First-principles data

With BEEF-vdW on rev-vdW-DF2 geometries, we obtain for an ordered monolayer of the amine C8H19N (R-NH2 → RNH2*, R = octyl) on bare Ta(110) (remark: not checked against measurements; a small difference, which magnifies errors) an incremental reaction energy per added molecule (3.72 → 4.35 nm⁻², negative if exothermic) of -1.7 eV and an incremental reaction energy per added molecule (4.35 → 5.21 nm⁻², negative if exothermic) of -0.2 eV.
With r²SCAN+rVV10 on rev-vdW-DF2 geometries, we obtain for an ordered monolayer of the thiol C6H6S (R-SH → RS* + H*, R = phenyl, H* on a surface anion) on adsorbate-free MgO(100) (remark: not checked against measurements; a small difference, which magnifies errors; at one density or more, protons moved, so the layer isn't quite the equation's product) an incremental reaction energy per added molecule (3.25 → 3.79 nm⁻², negative if exothermic) of -0.8 eV and an incremental reaction energy per added molecule (3.79 → 4.55 nm⁻², negative if exothermic) of -1.0 eV.